Computed values

- orthorhombic V2Rh3Pd (Cmmm): r²SCAN average volume per atom 13.7 Å³ per atom
- tetragonal CoNi2Rh (I4/mmm): r²SCAN average volume per atom 11.6 Å³ per atom
- tetragonal Fe3Rh12Pt (P4/mmm): r²SCAN average volume per atom 13.6 Å³ per atom
- rhombohedral SrMgBiI (R-3m): r²SCAN+rVV10 average volume per atom 36.8 Å³ per atom